Simulation summary

formula  system  theory  remark  result
aqueous Si–Si bond cleavage in SiH(SiH3)F-SiH3 (a cluster model of silicon) by H2O with the assistance of NH3  3 additional explicit waters, etchant concentration 1 mol/L, associative mechanism, alternative to the lowest-energy path located  LC-ωPBE-D3(BJ)/SMD//B3LYP-D4  this method missed its lab check  ΔG‡ at 25 °C (maximum rise in G from the reactants or any prior minimum) 59.7 kJ mol⁻¹
aqueous reaction Si(NH2)3-NH2 + F⁻ (Si–N cleavage, SiN_x cluster model)  1 extra explicit H2O, 1 M etchant, associative mechanism  LC-ωPBE-D3(BJ)/SMD//B3LYP-D4  this method missed its lab check; with so few waters the barrier may be far off; ωB97M-V's Si-N barriers are far below those from measured etch rates  ΔG‡ at 25 °C (maximum rise in G from the reactants or any prior minimum) 69.7 kJ mol⁻¹; base-10 logarithm of the per-bond Eyring rate in s⁻¹ at 25 °C and an etchant concentration of 1 mol L⁻¹ 0.6